MgCe2Cu2 (P4/mbm), (100) surface, 3.9 Å film by HSE → calculated band gap 0.00 eV
As1 Lu1 P3 Te4 Y7 (No. 8), close pair by r2SCAN+SOC (remark: doubtful: it includes the strain energy of another functional's geometry) → pair binding energy (negative = bound) 0.002 eV
BeCu2I4 (I-42m), (101) surface, 10.5 Å film by GGA-PBEsol → electron affinity (EA) 2.57 eV
BaMg2AgZn (I4mm), (100) surface, 4.6 Å film by optB86b-vdW (remark: doubtful: it includes the strain energy of another functional's geometry) → γ_surf 0.76 J/m^2
HfZr2TiS8 (Pm), sheet, 1 layer by rVV10 → electron affinity (EA) 5.71 eV
Al6 In2 Sb7 Sn1 (No. 44), middle pair by r2SCAN+SOC (remark: doubtful: it includes the strain energy of another functional's geometry) → pair binding energy (negative = bound) -0.116 eV
H1 Na1 Sb2 Sr3 (No. 71) by GGA-PBEsol → calculated band gap 0.81 eV
Ag3 Ca4 Mg1 (No. 123), neutral Ag monovacancy (V_{Ag}) (site 3 of 3), 32-atom cell by r²SCAN → near-Fermi-level density of states (DOS, window half-width ≈ 0.4 eV) 0.706 states/eV per atom